Calculated properties

Calculations on a freestanding sheet of In4Se3S (Pm) (1 monolayer) with SCAN+rVV10 yield a calculated band gap Eg of 1.90 eV.